a-InGaZnO4 (low density, 5.53 g/cc), O atom (bonded to 1 In and 2 Ga; 2.11 Å from the defect) at interstitial H (charge +1; as a hydroxyl; nearest metals In at 2.6 Å, In at 2.6 Å, Zn at 2.8 Å, Ga at 3.0 Å and Ga at 3.0 Å) | HSE06 on r2SCAN geometries (remark: such values missed their lab check; a learned potential made the glass) | C_Q(¹⁷O): 4.60 MHz